pre-reactive complex for the oxidative addition reaction Mo(CO)₅ + HCl → MoHCl(CO)₅ in the gas phase, singlet by PBE0-D3(BJ)//ωB97X-D3(BJ) (remark: not checked against measurements) → enthalpy at 298 K with respect to the infinitely separated reactants -54.3 kJ mol⁻¹
WF₆···SiH(NH₂)₃ reactant complex on the gas-phase pathway to WHF₅ + SiF(NH₂)₃, singlet; second reactant: a molecular model of a hydride on nitride; surface modeled: silicon nitride by ωB97M-V//ωB97X-D3(BJ) (remark: not checked against measurements) → enthalpy at 298 K with respect to the infinitely separated reactants -40.6 kJ mol⁻¹
product complex of the gas-phase ligand exchange Rh(hfac)(CO)2 + Al(CH3)3 → Rh(CH3)(CO)2 + Al(hfac)(CH3)2, singlet; hfac: hexafluoroacetylacetonate by PBE0-D3(BJ)//ωB97X-D3(BJ) (remark: not checked against measurements) → enthalpy at 298 K with respect to the infinitely separated reactants -157.2 kJ mol⁻¹
the product complex of the gas-phase ligand exchange ZnCl2 + Al(CH3)3 → Zn(CH3)Cl + Al(CH3)2Cl, singlet by PW6B95-D3(BJ)//ωB97X-D3(BJ) (remark: not checked against measurements) → enthalpy at 298 K with respect to the infinitely separated reactants -154.7 kJ mol⁻¹
reactant complex of the gas-phase ligand exchange RhCp(CO)2 + AlCl3 → RhCl(CO)2 + AlCpCl2, singlet by PBE0-D3(BJ)//ωB97X-D3(BJ) (remark: not checked against measurements) → enthalpy at 298 K with respect to the infinitely separated reactants -108.4 kJ mol⁻¹
IrF₅···HF complex in the exit channel of the gas-phase abstraction reaction between IrF₆ and atomic hydrogen, triplet by PW6B95-D3(BJ)//ωB97X-D3(BJ) (remark: not checked against measurements; strong spin-orbit coupling is left out) → enthalpy at 298 K with respect to the infinitely separated reactants -330.4 kJ mol⁻¹
exit-channel complex of the gas-phase VOCl₃ + Zn(C₂H₅)₂ → VO(C₂H₅)Cl₂ + Zn(C₂H₅)Cl ligand exchange, singlet by r2SCAN-D4//ωB97X-D3(BJ) (remark: not checked against measurements) → enthalpy at 298 K with respect to the infinitely separated reactants -82.9 kJ mol⁻¹
product complex of the gas-phase silylation CoCp2 + SiH4 → Co(SiH3)Cp + CpH, doublet by PBE0-D3(BJ)//ωB97X-D3(BJ) (remark: not checked against measurements) → enthalpy at 298 K with respect to the infinitely separated reactants 37.7 kJ mol⁻¹
reactant-complex minimum on the gas-phase potential energy surface for Si(OCH₃)₃(CH₂CH₂CH₃) + Si(OH)(CH₃)(OSiH₃)₂ → Si(CH₃)(OSiH₃)₂(OSi(OCH₃)₂(CH₂CH₂CH₃)) + CH₃OH, singlet; second reactant: a molecular model of a silanol beside a methyl; surface modeled: a low-k organosilicate by PBE0-D3(BJ)//ωB97X-D3(BJ) (remark: not checked against measurements) → enthalpy at 298 K with respect to the infinitely separated reactants -47.8 kJ mol⁻¹
reactant complex of the gas-phase reaction Mo(cyclo[CH2CHCHCHCHCHCH])(CO)2 + Si(OH)(NH2)3 → MoH(cyclo[CH2CHCHCHCHCHCH])(OSi(NH2)3)(CO)2, singlet; second reactant: a molecular model of a silanol on nitride; surface modeled: silicon nitride by ωB97M-V//ωB97X-D3(BJ) (remark: not checked against measurements) → enthalpy at 298 K with respect to the infinitely separated reactants -116.2 kJ mol⁻¹
reactant complex of the gas-phase oxygen transfer Co(CO)2(NO) + N2O → CoO(CO)2(NO) + N2, singlet by PBE0-D3(BJ)//ωB97X-D3(BJ) (remark: not checked against measurements; spin-contaminated) → enthalpy at 298 K with respect to the infinitely separated reactants -47.5 kJ mol⁻¹
intermediate of the gas-phase ligand exchange WH2Cp2 + AlH3 → WH3Cp + AlH2Cp, singlet, with both the old and the new bonds by r2SCAN-D4//ωB97X-D3(BJ) (remark: not checked against measurements; strong spin-orbit coupling is left out) → enthalpy at 298 K with respect to the infinitely separated reactants -19.4 kJ mol⁻¹